First-principles data

PtZnGe (F-43m) by DFT-r2SCAN → bulk elastic modulus 133 GPa
Li4Ni3Ti3Nb2O16 (Cm, monoclinic) by r2SCAN+U → G-modulus 67 GPa, elastic modulus 173 GPa
Ti3O3N2 (Cmcm, orthorhombic) by Meep, on r2SCAN+U with the gap of HSE06 → wire-grid polarizer extinction ratio at 365 nm 5.9 dB, pass-axis transmittance of the wire grid at 365 nm 87 %
Sr2Si3 (strontium silicide) (Cmcm, orthorhombic) by DFT-r2SCAN → rms Fermi velocity 5.01 10⁵ m/s, unscreened plasma frequency along a 2.13 eV, plasma frequency along the b axis 1.49 eV, ωp,c 5.19 eV